The reaction O-H* + Y(MeCp)3 → O-Y(MeCp)2* + MeCpH (Y(MeCp)3 = tris(methylcyclopentadienyl)yttrium) at a full inhibitor layer of aniline (bound by aniline + OH* → C6H6N* + H2O; 4.2 per nm²), less one molecule per cell, on amorphous HfO2 with 6.7 OH per nm² (1.19 nm² cell) was studied in ωB97M-V//r²SCAN+rVV10 (remark: not checked against measurements; a surface atom is drawn up, over an unknown barrier; an unconfirmed saddle; one patch of a glass that a learned potential made), where its transition-state energy relative to the separated reactants equals 1.42 eV, its activation energy Ea referenced to the adsorbed state equals 2.58 eV and its transition-state energy difference between the inhibited and uninhibited surfaces (inhibited − uninhibited, each at its best site) equals 2.16 eV.